Computed values

Calculations on a neutral O vacancy (next to 2 Ti and 2 V) in V4HfTiO10 (Amm2) (48-atom cell, from the pure elements) with r²SCAN+D3(BJ) yield a formation enthalpy of 5.89 eV. With r²SCAN, we obtain for a substitutional Si impurity at the Co site in B2 CoTi (1 of 16 replaced) a substitutional energy of -0.31 eV. Calculations on a neutral K antisite on the Tl site in TlKS (P2₁/m, monoclinic) (cell size N_atoms = 36) with HSE yield a computed largest gap near EF of 2.266 eV and a computed energy separation between the highest filled and lowest empty states of 2.266 eV. Calculations on a neutral Ru-site vacancy (next to 6 Al and 2 Ga) in Al₂GaRu₃ (Cmmm, orthorhombic) (cell size N_atoms = 24) with v2-sregTM yield a mean density of states in a window of roughly ±0.4 eV centred on EF of 0.748 states/eV per atom. With GFN1-xTB (tight binding), we obtain for ordered Sn₀.₅Si₀.₃₇₅Ge₀.₁₂₅ (P3m1, trigonal) a bulk modulus K of 69 GPa. Calculations on CeNiSi4 (Cmcm) with LDA (remark: doubtful: it includes the strain energy of another functional's geometry) yield a formation energy from the elements of -0.50 eV atom⁻¹. With r²SCAN+D3(BJ), we obtain for a neutral Ga antisite on the In site (site 1 of 4) in ordered In₀.₅Ga₀.₅Se₀.₇₅Te₀.₂₅ (P3m1, trigonal) (cell size N_atoms = 48) an avg. 1NN radial relaxation around the defect (+ outward, − inward) of -0.156 angstrom and a max. displacement of host atoms of 0.165 angstrom. Calculations on a neutral O vacancy (site 3 of 3) in LaBiRu2O6 (Imm2) (30-atom cell) with r²SCAN yield an avg. 1NN radial relaxation around the defect (+ outward, − inward) of -0.246 angstrom and a max. displacement of host atoms of 0.471 angstrom. With r²SCAN, we obtain for Cu₂MgGeTe₄ (I4̄2m, tetragonal) an a-axis lattice constant of 6.168 angstrom and a c of 11.96 angstrom. Calculations on ordered Sn₀.₅Si₀.₁₂₅Ge₀.₃₇₅ (P3m1, trigonal) with OFR2 (remark: doubtful: it includes the strain energy of another functional's geometry) yield a mixing enthalpy with respect to P63/mmc SnGe and P63/mmc SnSi of 2.567 meV/atom. With r²SCAN, we obtain for a substitutional Ti impurity at the Zr site in Al₃Zr₂Hf₂ (P6/mmm, hexagonal) (1 of 12 replaced) a mean density of states in a window of roughly ±0.4 eV centred on EF of 0.527 states/eV per atom. With TPSS, we obtain for Au₂VNb₃ (Amm2, orthorhombic) (remark: doubtful: it includes the strain energy of another functional's geometry) a mixing enthalpy with respect to Fmmm Nb₂Au and Fmmm V₂Au of 18.97 meV/atom. Calculations on a neutral Ti antisite on the Al site in AlTi₂O (P6₃/mmc, hexagonal) (cell size N_atoms = 32) with HSE yield a mean density of states in a window of roughly ±0.4 eV centred on EF of 0.364 states/eV per atom. Calculations on the NiPt₈ (001) surface (I4/mmm, tetragonal) (film thickness 7.7 Å) with MEAM (force field) yield a γ_surf of 2.22 J m-2. Calculations on the ordered Sn₀.₅Ge₀.₅ (101̄0) surface (P6₃mc, hexagonal) (film thickness: 15.0 Å, termination: H) with HSE yield a computed minimum direct energy gap of 0.743 eV. With PBEsol+DMFT, we obtain for Ba2Fe2OSe2F2 (I4/mmm) a maximum PM-phase persistent d-shell moment of 3.798 μB and an instantaneous d-shell moment (maximum over sites) of 3.828 μB. Calculations on WS₂O (P6/mmm, hexagonal) with PET-MAD-S 1.6 (machine-learned potential) yield a bulk modulus K of 107 GPa. Calculations on Sr4CdInSn2 (Pmm2) with GGA-PBEsol yield a mean density of states in a window of roughly ±0.4 eV centred on EF of 0.658 states/eV per atom. Calculations on Pt₄PdMn (C2/m, monoclinic) with PBEsol+SOC (remark: not the ground state; doubtful: it includes the strain energy of another functional's geometry) yield a mixing enthalpy with respect to C2/m MnPt₅ and C2/m MnPd₅ of -2.451 meV/atom. With GGA-PBEsol, we obtain for Al₂BaS₂Se₂ (Cccm, orthorhombic) a VRH shear modulus G of 19.29 GPa, an isotropic Young's modulus in the Voigt–Reuss–Hill (VRH) scheme of 48.62 GPa and a Poisson's ratio from the Hill-averaged bulk and shear moduli of 0.260. With vdW-DF-cx, we obtain for a substitutional Bi impurity at the Sn site in antiperovskite SnCa₃O (Pm3̄m, cubic) (1 of 8 replaced) (remark: doubtful) a substitutional energy of -0.04 eV. Calculations on a neutral Ge antisite on the Al site in AlYGe (I4/mmm, tetragonal) (30-atom supercell, elemental reference states) with r²SCAN+rVV10 yield a formation enthalpy of 0.57 eV. Calculations on Cd₂Pb₅LiTe₈ (P1, triclinic) (dopants close together) with LDA (remark: doubtful: it includes the strain energy of another functional's geometry) yield an energy change ΔE on forming the pair from isolated defects of 0.155 eV. With HISS+SOC, we obtain for Ta₂O₅ (Pmmn, orthorhombic) a computed largest gap near EF of 4.517 eV and a computed energy separation between the highest filled and lowest empty states of 4.517 eV. As measured, Ta2O5 (phase not stated) has a band gap of 3.85 eV (crystalline). Calculations on Zn₂PtTi₅ (C2/m, monoclinic) with GGA-PBEsol yield an a-axis lattice constant of 5.384 angstrom, a unit-cell parameter b of 5.391 angstrom and a c of 8.811 angstrom. Calculations on the ordered In₀.₂₅Ga₀.₇₅P₀.₂₅As₀.₇₅ (112̄0) surface (R3m, rhombohedral) (film thickness 10.1 Å) with HSE yield an average nearest-neighbour interatomic distance of 2.441 angstrom, an extent of the slab's atomic coordinates along the surface normal of 9.125 angstrom and a minimum interatomic distance of 2.347 angstrom. With PBEsol+DMFT, we obtain for Al₂FeZr₆ (P6̄2m, hexagonal) a maximum PM-phase persistent d-shell moment of 0.206 μB and an instantaneous d-shell moment (maximum over sites) of 1.763 μB. Calculations on Hf substituting for W in 2H-WSe2 (P63/mmc) (1 in 8) with SevenNet-0 (machine-learned potential) (remark: doubtful: it includes the strain energy of another functional's geometry) yield a substitutional energy of -1.21 eV. Calculations on the HCoO₂ (101̄0) surface (R3̄m, rhombohedral) (film thickness 8.2 Å) with r²SCAN+rVV10 yield a γ_surf of 3.03 J m-2. Calculations on the CoCeC₂ (010) surface (Cc, monoclinic) (film thickness 5.2 Å) with r²SCAN yield an EA of 3.01 eV. With r²SCAN, we obtain for the Nb₅Ta₂ (0001) surface (R3̄m, rhombohedral) (film thickness 6.6 Å) a workfunction of 3.74 eV. With HSE, we obtain for the ZrHf₂O (100) surface (Pnna, orthorhombic) (film thickness 8.3 Å) a workfunction of 3.43 eV.